Simulation summary

| compound | space group | system | functional | remark | result |
|---|---|---|---|---|---|
| magnesium metastannate (MgSnO$_3$) | Ibca, No. 73 | - | hybrid DFT (HSE06) | - | HSE06 Fermi surface complexity factor for electrons 1; smallest principal electron effective mass (HSE06) 0.30 mₑ; largest principal electron effective mass (HSE06) 0.33 mₑ; assured electron Fermi-surface complexity factor N$_v$*K* at the HSE06 level 1; assured conduction-band density of states effective mass at the HSE06 level 0.31 mₑ; minimum vertical separation between the two lowest conduction bands near the CBM (HSE06, up to 5 eV) 3.20 eV |
| Ni7Ga2O10 | P-1 | - | r2SCAN+U | - | total magnetic moment per atom 0.00 μB per atom |
| SrRh | Cmcm, No. 63 | - | DFT (r2SCAN) | - | V/N 27.6 Å³ per atom |
| V$_8$S$_7$ | Pm, No. 6 | - | DFT (r2SCAN) | - | maximum local magnetic moment 2.17 μB; magnetization 0.00 T |
| Zn$_{16}$MoSi$_{15}$N$_{32}$ | P1, No. 1 | - | r2SCANh | - | V/N 10.4 Å³ per atom |
| Hf2GaAl | I41md | (110) surface | DFT (r2SCAN) | - | surface formation energy 1.81 J m⁻² |
| CuNi$_{15}$Th$_{16}$N$_{32}$ | I4/m, No. 87 | - | DFT (r2SCAN) | - | total magnetic moment per atom 0.00 μB per atom |
| CsAgTe | P4/nmm, No. 129 | - | DFT (r2SCAN) | - | bulk modulus B 19 GPa |
| AgZnAlTe$_3$ | Cm, No. 8 | - | r2SCAN+rVV10 | - | ρ 5.46 g/cm^3; decomposition energy (negative if stable) 17 meV/atom; cohesive energy 3.11 eV per atom |
| Nb7Pd4Pt12Au4 | Cm | - | DFT (r2SCAN) | - | V/N 16.0 Å³ per atom |
| ScSn | Cmcm, No. 63 | (010) surface plane | DFT (r2SCAN) | on (010), next to Sc | activation barrier E$_a$ for dissociative adsorption of H$_2$(g) calculated with the r2SCAN functional 0.58 eV; r2SCAN activation energy for dissociation of adsorbed H$_2$ 0.83 eV; H$_2$ dissociation TS energy (r2SCAN) 0.58 eV |
| Ca$_2$PdAu | P4/mmm, No. 123 | - | DFT (r2SCAN) | - | V/N 22.6 Å³ per atom |